Computed values

Formula, Case, Functional, Remark, Adsorption energy (negative if bound) [eV]
CH2 on α-quartz SiO2(0001) with 9.7 geminal silanols per nm², molecularly adsorbed at 0.70 per nm², RPBE-D3//r2SCAN+rVV10, "the same calculation in r2SCAN+rVV10 missed its lab check; at best metastable, as a reacted form is lower in r2SCAN+rVV10", -0.87